Simulation summary

We ran rev-vdW-DF2 on SiWO5 [Pm, no. 6] (biaxial ε∥ = +1%, (001) plane) (remark: doubtful) and found that its me* is 2.31 m₀.

We ran r2SCAN meta-GGA on RhPtPb4 [Cmme, no. 67] (remark: doubtful) and found that its average DOS within approximately ±0.4 eV of the Fermi level is 0.480 states/eV per atom.

We ran DFT (PBEsol) on ordered Cd0.25Zn0.75S0.5Se0.5 [P3m1, no. 156] (at 8 gigapascals) and found that its calculated direct band gap is 0.820 eV.

When VZrSe4 [P-6m2, no. 187] (at the lattice parameters of VReSe4) is calculated with DFT-LDA, the net magnetization is 0.09 μ_B/atom.

We ran SevenNet-0 (machine-learned potential) on LaTiO2Se [P4/mmm, no. 123] and found that its cell volume per atom is 16.6 Å^3/atom.

When wurtzite aluminium antimonide [P63mc, no. 186] (biaxial ε∥ = +1%, (10-10) plane) is calculated with HSE06@PBE, the calculated direct band gap is 1.469 eV. In the lab, unstrained AlSb (zincblende, F-43m) shows a smallest direct gap of 2.3 eV (295 K, critical point E0, electroreflectance).

When InGa5As6 [P31m] is calculated with DFT (PBEsol), the calculated direct band gap is 0.188 eV.

We ran DFT (PBE) on ordered Hf0.25Ti0.75Si [P21/m, no. 11] and found that its average DOS within approximately ±0.4 eV of the Fermi level is 0.401 states/eV per atom.